Calculated properties

compound  system  theory  remark  result
amorphous Si3N4 with 4.3 NH2 and 4.3 NH per nm²  reaction N-H* + Hf(OtBu)4 → N-Hf(OtBu)3* + tBuOH (Hf(OtBu)4 = tetrakis(tert-butoxo)hafnium) at a full inhibitor layer of acetic acid (bound by AcOH + NH2* → C2H3O2* + NH3; 4.3 per nm²), less one molecule per cell,, 1.16 nm² cell, gas at 10 Pa  transition-state theory on ωB97M-V//r2SCAN+rVV10  not checked against measurements; crowded by its periodic images; its edge-sharing tetrahedra may be unusually reactive; one patch of a glass that a learned potential made; the slab has a lower form; with estimated vibrations  Arrhenius activation energy of the reaction from the adsorbed state at 250 °C 2.15 eV; log10(k/s⁻¹) from the adsorbed state at 250 °C -7.6
methylated amorphous SiO2 (a model of SiOCH), with 2.8 Si-CH3 and 1.4 OH per nm²  reaction O-H* + Si3H8 → O-SiH(SiH3)2* + H2, 1.45 nm² cell, gas at 10 Pa  transition-state theory on rev-vdW-DF2//r2SCAN+rVV10  this method missed its lab check on sticking probabilities; one patch of a glass that a learned potential made; the slab may have a lower form  Arrhenius activation energy of the reaction from the adsorbed state at 250 °C 1.46 eV; log10(k/s⁻¹) from the adsorbed state at 250 °C -2.0; log kb (base 10, backward reaction, s⁻¹) at 250 °C -9.7; base-10 logarithm of the reactive sticking coefficient, 250 °C -15.1
clean TiN(100)  reaction [C4H7O]* + Ru(tmm)(CO)3 → [C4H7O]Ru(tmm)(CO)2* + CO (Ru(tmm)(CO)3 = tricarbonyl(trimethylenemethane)ruthenium) at a full inhibitor layer of butanal (bound by butanal → C4H7O* + ½ H2; 5.6 per nm²), less one molecule per cell,, 1.78 nm² slab cell, gas phase at 10 Pa  transition-state theory on optB88-vdW//r2SCAN+rVV10  not checked against measurements; from a constrained structure, not a true saddle; with estimated vibrations  Arrhenius activation energy of the reaction from the adsorbed state at 250 °C 2.18 eV; log10(k/s⁻¹) from the adsorbed state at 250 °C -9.7; base-10 logarithm of the reactive sticking coefficient, 250 °C -22.1
bare C54 TiSi₂(001) surface  reaction Hf(NMe2)4 → C8H23HfN4* + H* (by C-H scission; Hf(NMe2)4 = tetrakis(dimethylamido)hafnium) at a full inhibitor layer of trimethoxy(propyl)silane (bound by Si(nPr)(OMe)3 → SiC5H13O2* + CH3O*; 1.3 per nm²), 1.57 nm² slab cell, gas phase at 10 Pa  transition-state theory on r2SCAN+rVV10  not checked against measurements; an unconfirmed saddle; the slab has a lower form; with estimated vibrations  Arrhenius activation energy of the reaction from the adsorbed state at 250 °C 0.85 eV; log10 of the first-order pre-exponential factor for reaction of the adsorbed species in s⁻¹ at 250 °C 8.1; log10(k/s⁻¹) from the adsorbed state at 250 °C -0.1; log kb (base 10, backward reaction, s⁻¹) at 250 °C 10.6; base-10 logarithm of the reactive sticking coefficient, 250 °C -12.7
OH-terminated amorphous HfO₂ (6.7 OH nm⁻²)  reaction [C4H9S]* + HfCp2Me2 → Me* + [C4H9S]Hf(C5H5)2Me (HfCp2Me2 = bis(cyclopentadienyl)dimethylhafnium) at a full inhibitor layer of butanethiol (bound by BuSH + OH* → C4H9S* + H2O; 3.3 per nm²), 1.19 nm² slab cell, gas phase at 10 Pa  transition-state theory on ωB97M-V//r2SCAN+rVV10  not checked against measurements; an unconfirmed saddle; one patch of a glass that a learned potential made; with estimated vibrations  Arrhenius activation energy of the reaction from the adsorbed state at 250 °C 1.22 eV; log10(k/s⁻¹) from the adsorbed state at 250 °C -0.6; log kb (base 10, backward reaction, s⁻¹) at 250 °C 10.0; base-10 logarithm of the reactive sticking coefficient, 250 °C -11.2
clean Cu(111) surface  reaction TaCl5 → TaCl4* + Cl*, 0.88 nm² slab cell, gas phase at 10 Pa  transition-state theory on optB88-vdW//r2SCAN+rVV10  r2SCAN+rVV10 missed its lab check on sticking probabilities  Arrhenius activation energy of the reaction from the adsorbed state at 250 °C 0.23 eV; log10(k/s⁻¹) from the adsorbed state at 250 °C 10.2; log kb (base 10, backward reaction, s⁻¹) at 250 °C 7.0; log10(r_fwd / s⁻¹) per site at 250 °C, reverse reaction neglected 4.1
amorphous Al2O3 with 7.2 OH per nm²  reaction Mo(CO)6 → Mo(CO)5* + CO at a full inhibitor layer of (dimethylamino)dimethyl(octyl)silane (bound by SiMe2(nOct)(NMe2) + H* → SiC10H23* + C2H7N; 2.7 per nm²), 1.11 nm² cell, gas at 10 Pa  transition-state theory on optB88-vdW//r2SCAN+rVV10  not checked against measurements; from a constrained structure, not a true saddle; one patch of a glass that a learned potential made; the slab has a lower form; with estimated vibrations  Arrhenius activation energy of the reaction from the adsorbed state at 250 °C 6.68 eV; log10(k/s⁻¹) from the adsorbed state at 250 °C -52.1; base-10 logarithm of the reactive sticking coefficient, 250 °C -59.4
clean W(110) surface  reaction Hf(NMe2)4 → C8H23HfN4* + H* (by C-H scission; Hf(NMe2)4 = tetrakis(dimethylamido)hafnium) at a full inhibitor layer of trimethoxy(propyl)silane (bound by Si(nPr)(OMe)3 → SiC5H13O2* + CH2O* + ½ H2; 2.0 per nm²), less one molecule per cell,, 1.48 nm² slab cell, gas phase at 10 Pa  transition-state theory on r2SCAN+rVV10  not checked against measurements; the reference layer relaxed to a lower form; with estimated vibrations  Arrhenius activation energy of the reaction from the adsorbed state at 250 °C 0.38 eV; log10 of the first-order pre-exponential factor for reaction of the adsorbed species in s⁻¹ at 250 °C 13.1; log10(k/s⁻¹) from the adsorbed state at 250 °C 9.4; log kb (base 10, backward reaction, s⁻¹) at 250 °C -1.7; base-10 logarithm of the reactive sticking coefficient, 250 °C 0.0
clean Ru(0001) surface  reaction Ru(tmm)(CO)3 → C7H5O3Ru* + H* (by C-H scission; Ru(tmm)(CO)3 = tricarbonyl(trimethylenemethane)ruthenium) at a full inhibitor layer of butylphosphonic acid (bound by BuPO3H2 → PC4H10O3* + ½ H2; 5.7 per nm²), less one molecule per cell,, 1.57 nm² slab cell, gas phase at 10 Pa  transition-state theory on rev-vdW-DF2//r2SCAN+rVV10  not checked against measurements; from a constrained structure, not a true saddle; the reference layer relaxed to a lower form; the top may be a constrained point on the way into the layer; with estimated vibrations  Arrhenius activation energy of the reaction from the adsorbed state at 250 °C 2.24 eV; log10(k/s⁻¹) from the adsorbed state at 250 °C -9.1; log kb (base 10, backward reaction, s⁻¹) at 250 °C 5.1; base-10 logarithm of the reactive sticking coefficient, 250 °C -24.3
amorphous MoO₃ surface bearing 4.1 OH groups per square nanometer, a model of the native oxide on Mo metal  reaction O-H* + HfCl4 → O-HfCl3* + HCl at a full inhibitor layer of (dimethylamino)trimethylsilane (bound by SiMe3(NMe2) + H* → SiC3H9* + C2H7N; 2.7 per nm²), 1.46 nm² slab cell, gas phase at 10 Pa  transition-state theory on ωB97M-V//r2SCAN+rVV10  not checked against measurements; a surface atom is drawn up, over an unknown barrier; from a constrained structure, not a true saddle; one patch of a glass that a learned potential made; the products lie above the transition state; with estimated vibrations  Arrhenius activation energy of the reaction from the adsorbed state at 250 °C 0.62 eV; log10(k/s⁻¹) from the adsorbed state at 250 °C 7.1; base-10 logarithm of the reactive sticking coefficient, 250 °C -1.5
wz-CoO(0001) with 5.7 bridging OH nm⁻², as a model of the native oxide on cobalt  reaction [C4H9S]* + MoCl5 → Cl* + [C4H9S]MoCl4 at a full inhibitor layer of butanethiol (bound by BuSH + OH* → C4H9S* + H2O; 5.7 per nm²), 1.40 nm² slab cell, gas phase at 10 Pa  transition-state theory on rev-vdW-DF2//r2SCAN+rVV10  not checked against measurements; a higher saddle may lie on the way; from a constrained structure, not a true saddle; its electronic state is in doubt; this method nearly closes the oxide's gap; with estimated vibrations  Arrhenius activation energy of the reaction from the adsorbed state at 400 °C 2.30 eV; log10(k/s⁻¹) from the adsorbed state at 400 °C -4.8; base-10 logarithm of the reactive sticking coefficient, 400 °C -17.1